Computed values

With r2SCAN+rVV10, we obtain for Y₃ScTe₄ [Cmmm] an elastic constant C11 of 107 GPa, an elastic constant C12 of 16.7 GPa, an elastic constant C13 of 82.3 GPa, an elastic constant C22 of 173 GPa, an elastic constant C23 of 16.5 GPa and an elastic constant C33 of 106 GPa.

Calculations on MgCo₂Ga₂ [P4/m] with r2SCAN yield an elastic constant C11 of 203 GPa, an elastic constant C12 of 89.5 GPa, an elastic constant C13 of 56.9 GPa, an elastic constant C33 of 230 GPa, an elastic constant C44 of 81.3 GPa and an elastic constant C66 of 62.3 GPa.

With r2SCAN+rVV10, we obtain for La₃YP₄ [Cmmm] an elastic constant C44 of 39.1 GPa, an elastic constant C55 of 76.9 GPa and an elastic constant C66 of 39.3 GPa.

Calculations on Gd₂RuO₆ [C2/c] with r2SCAN yield an elastic constant C44 of 49.9 GPa, an elastic constant C55 of 58.1 GPa, an elastic constant C66 of 34.6 GPa, an elastic constant C15 of 7.6 GPa, an elastic constant C25 of 5.6 GPa and an elastic constant C35 of 15.1 GPa.

With r2SCAN, we obtain for VRh2Pt6 [C2/m] an elastic constant C46 of -2.4 GPa.

Calculations on ordered Y₃SbTe₀.₅Se₁.₅ [C2/m] with r2SCAN+rVV10 yield an elastic constant C46 of -12.2 GPa.

With r2SCAN, we obtain for BaIr₃Zn₂ [P6/mmm] an elastic constant C11 of 192 GPa, an elastic constant C12 of 152 GPa, an elastic constant C13 of 103 GPa, an elastic constant C33 of 248 GPa and an elastic constant C44 of 63.2 GPa.

Calculations on RhPt₆Au [P4/mmm] with r2SCAN yield an elastic constant C11 of 318 GPa, an elastic constant C12 of 205 GPa, an elastic constant C13 of 214 GPa, an elastic constant C33 of 309 GPa, an elastic constant C44 of 90.0 GPa and an elastic constant C66 of 84.9 GPa.

With r2SCAN, we obtain for Sr₂Hf₇O₁₆ [R3̄] an elastic constant C15 of 16.3 GPa.

Calculations on Y₂Zn₃In₃ [Pmmm] with r2SCAN yield an elastic constant C44 of 55.7 GPa, an elastic constant C55 of 50.6 GPa and an elastic constant C66 of 49.5 GPa.

Calculations on Mg₃Pd₃In [R3̄m] with r2SCAN yield an elastic constant C11 of 154 GPa, an elastic constant C12 of 77.2 GPa, an elastic constant C13 of 59.3 GPa, an elastic constant C33 of 139 GPa, an elastic constant C44 of 24.3 GPa and an elastic constant C14 of 14.7 GPa.

Calculations on TiNiPd [C2/m] with r2SCAN yield an elastic constant C44 of 90.6 GPa, an elastic constant C55 of 59.0 GPa, an elastic constant C66 of 64.1 GPa, an elastic constant C15 of -13.4 GPa, an elastic constant C25 of -8.0 GPa and an elastic constant C35 of 17.4 GPa.